DFT results

We ran HSE06 on HfSc$_{3}$Ta$_{4}$Ga$_{4}$ [I4mm] (uniaxial strain ∥ [100]: -1.5%) and found that its volume is 19.1 Å³/atom. When NaCuC$_{2}$ [P4/mmm] (uniaxial strain ∥ [100]: -1%) is calculated with rev-vdW-DF2, the volume is 17.0 Å³/atom.